Simulation summary

PBEsol against the same mixture relaxed again gives Y2PtAs2 (space group P63mc) (compare: mixture) a ΔE vs. competing-phase mixture (PBEsol) of 28 meV/atom. PBEsol against the same mixture relaxed again gives MoRe2Os5C2 (space group P-6m2) (compare: mixture) a ΔE vs. competing-phase mixture (PBEsol) of 52 meV/atom.